DFT results

| compound | case | theory | remark | shortest edge length of the pseudo-cubic unit cell [Å] | intermediate-length cell edge in the pseudocubic setting [Å] | longest pseudocubic axis [Å] |
|---|---|---|---|---|---|---|
| antipolar orthorhombic Pbca Hf0.5Zr0.5O2 with an yttrium cation fraction of 18.8% and a compensating oxygen-vacancy concentration of 4.69% of O sites | unstressed, disorder represented by a single Hf13Zr13Y6O61 quasirandom cell | DFT (LDA) | the antipolar phase is strongly distorted; a more distorted form of the stress-free antipolar phase is lower | 5.052 | 5.093 | 5.165 |
| monoclinic HfO2, space group P21/c, doped with nickel (6.25% of cation sites) and containing 3.12% compensating oxygen vacancies | unstressed, disorder represented by a single Hf30Ni2O62 quasirandom cell | DFT-r2SCAN | not checked against measurements | 5.119 | 5.160 | 5.296 |
| monoclinic Hf0.5Zr0.5O2, space group P21/c, doped with erbium (6.25% of cation sites) and containing 1.56% compensating oxygen vacancies | epitaxially strained to the (001) plane of the polar phase at +2% biaxial strain, in its own lowest-energy orientation, single Hf15Zr15Er2O63 SQS | DFT-PBEsol | not checked against measurements | 5.150 | 5.157 | 5.357 |
| monoclinic Hf0.5Zr0.5O2, space group P21/c, doped with aluminum (12.5% of cation sites) and containing 3.12% compensating oxygen vacancies | epitaxially strained to the (001) plane of the polar phase at -2% biaxial strain, in its own lowest-energy orientation, single Hf14Zr14Al4O62 SQS | DFT-PBEsol | not checked against measurements | 4.895 | 5.113 | 5.298 |
| t-phase HfO2 (P42/nmc) with 6.25% Sc (cation-site basis) and 1.56% compensating O vacancies (O-site basis) | epitaxially strained to the (111) plane of the polar phase at +1% biaxial strain, in its own lowest-energy orientation, single Hf30Sc2O63 SQS | DFT-r2SCAN | not checked against measurements; the tetragonal cell is distorted, and is tetragonal only on average | 5.058 | 5.112 | 5.175 |
| polar o-Hf0.5Zr0.5O2 with 6.25% of the cations replaced by Si | epitaxially strained to the (111) plane of the polar phase at -2% biaxial strain, in its own lowest-energy orientation, single Hf15Zr15Si2O64 SQS | DFT-PBEsol | not checked against measurements | 4.969 | 5.004 | 5.252 |
| monoclinic Hf0.5Zr0.5O2, space group P21/c, doped with gallium (12.5% of cation sites) and containing 3.12% compensating oxygen vacancies | epitaxially strained to the (111) plane of the polar phase at -2% biaxial strain, in its own lowest-energy orientation, single Hf14Zr14Ga4O62 SQS | r2SCAN+rVV10 | not checked against measurements; the monoclinic phase is strongly distorted | 5.044 | 5.119 | 5.321 |
| monoclinic Hf0.5Zr0.5O2, space group P21/c, doped with thulium (18.8% of cation sites) and containing 4.69% compensating oxygen vacancies | unstressed, disorder represented by a single Hf13Zr13Tm6O61 quasirandom cell | DFT-r2SCAN | not checked against measurements | 5.196 | 5.218 | 5.345 |